With DFT (PBE), we obtain for germanium-site phosphorus (next to 4 Si) in SnSiGe₂ (P3m1) (1 out of 16) a unit-cell edge length a of 4.173 Å, a lattice constant c of 13.59 Å, an average bond length at the dopant site (4 nearest neighbors) of 2.428 Å and a relative change in volume per atom of -0.709 %.